Simulation summary

Compound; Symmetry; Case; Method; Ionization potential [eV]
CaBaO₂; Pnma, no. 62; (010) surface plane, slab thickness = 7.3 Å; HSEsol; 3.63